H at the Σ13 (431)[-111] symmetric tilt grain boundary in fcc Cu, most stable solute configuration, Γ = 1/0.98 atoms/nm²; r2SCAN meta-GGA; shortest H-Cu distance from the solute 1.72 Å; Bader charge of the H solute -0.27 e; Voronoi volume of the H solute 7.8 Å³